AlN(10$\bar{1}$0) with one fluorine (F) on each top Al and one H on each top N, in which 3.2 N per nm² are replaced by 3 F each, simulation cell with a 0.93 nm² cross-section parallel to the surface by r2SCAN+rVV10 (remark: a rebuilt layer, which a real surface needn't reach) → n$_{bb}$,broken per simulation cell 2
Ge(111), H-capped at every top Ge atom, with Cl in place of 4.8 H per nm², simulation cell with a 1.25 nm² cross-section parallel to the surface by r2SCAN+rVV10 → n$_{bb}$,broken per simulation cell 0
initially clean GaAs(110) after adsorption of 8.9 O atoms per nm², simulation cell with a 1.35 nm² cross-section parallel to the surface by r2SCAN+rVV10 (remark: a rebuilt layer, which a real surface needn't reach) → n$_{bb}$,broken per simulation cell 12
H-passivated 4H-SiC(000$\bar{1}$), one H per surface C, after H→Br exchange of 1.0 atoms per nm², simulation cell with a 0.98 nm² cross-section parallel to the surface by r2SCAN+rVV10 (remark: on the hexagonally stacked one of this polytype's two terraces) → n$_{bb}$,broken per simulation cell 0
(111) surface of bixbyite Y$_{2}$O$_{3}$, initially bare, after O→S exchange of 6.2 per square nanometre, simulation cell with a 1.94 nm² cross-section parallel to the surface by r2SCAN+rVV10 (remark: a rebuilt layer, which a real surface needn't reach) → n$_{bb}$,broken per simulation cell 1
a rearranged form of bare monoclinic ZrO2(001), after adsorbing 8.4 HCl per nm², 1.07 nm² cell by r2SCAN+rVV10 (remark: a rebuilt layer, which a real surface needn't reach) → n$_{bb}$,broken per simulation cell 4
asymmetric-dimer Si$_{0.5}$Ge$_{0.5}$(100)-p(2×2) dosed from the pristine state to 19.6 adsorbed O per nm², simulation cell with a 1.23 nm² cross-section parallel to the surface by r2SCAN+rVV10 (remark: a rebuilt layer, which a real surface needn't reach; one random arrangement of the alloy) → n$_{bb}$,broken per simulation cell 24
initially clean RuAl(110) after adsorption of 12.0 Cl atoms per nm², simulation cell with a 1.00 nm² cross-section parallel to the surface by r2SCAN+rVV10 (remark: a rebuilt layer, which a real surface needn't reach; r2SCAN+rVV10's magnetism here may be an artefact) → n$_{bb}$,broken per simulation cell 24
initially clean InP(110) after adsorption of 16.3 F atoms per nm², simulation cell with a 1.47 nm² cross-section parallel to the surface by r2SCAN+rVV10 (remark: a rebuilt layer, which a real surface needn't reach) → n$_{bb}$,broken per simulation cell 10
C54-TiSi$_{2}$(001), restructured from the clean surface, after adsorbing 7.7 O per nm², simulation cell with a 1.57 nm² cross-section parallel to the surface by r2SCAN+rVV10 (remark: a rebuilt layer, which a real surface needn't reach) → n$_{bb}$,broken per simulation cell 22
initially bare monoclinic WO3(001), after replacing 2.8 O per nm² by 2 Br each, 1.08 nm² cell by r2SCAN+rVV10 → n$_{bb}$,broken per simulation cell 0
initially bare Ta(110), after adsorbing 4.3 O per nm², 0.92 nm² cell by r2SCAN+rVV10 → n$_{bb}$,broken per simulation cell 0